Formula, Symmetry, System, Theory, Remark, Highest Γ-point phonon frequency [cm-1]
Mo2N, R-3m, -, GGA-PBEsol, without LO-TO splitting, 634
In2PAs, R3m, +1% biaxial strain in the (0001) plane, PET-OMat-S (machine-learned potential), without LO-TO splitting, 301
Hf2VAu, P4/mmm, -, HSE12s, without LO-TO splitting, 260
ZrAuZnSn, Pmmm, -, GGA-PBEsol, without LO-TO splitting, 221